Computed values

[LAK] Li2ZrTeO6 (space group R3), Mn substituting for Li (site 2 of 2), 1 in 8 (remark: doubtful: the moment doesn't fit the electron count, so bands are partly filled on this k-mesh): total spin magnetic moment of the cell = 0.894 Bohr magnetons, maximum site-projected spin moment = 0.897 Bohr magnetons